Simulation summary

W2IrCo [P4/mmm], on the lattice of W2IrRh / PBEsol / density of electronic states g(E) within roughly 0.2 eV on either side of the Fermi level: 0.645 states/eV per atom / avg. Fermi velocity vF: 4.819 10⁵ m/s / direction-averaged ωp: 5.958 eV / Drude ħω_p (ab-plane component): 6.439 eV / c-axis unscreened plasma energy: 4.857 eV / direction-averaged resistivity scaling figure of merit (ρ0λ): 8.893 10⁻¹⁶ Ω m²
TiTa2CN2 [P-3m1, #164] / HSE06 / bulk modulus B: 333 GPa